Calculated properties

## Ge2 O8 Ti1 Zr1 (#82)
B1WC results
calculated band gap E_g: 4.17 eV

## Sc2HfN3 (I4/mmm)
HSE06 hybrid DFT results
calculated band gap E_g: 0.00 eV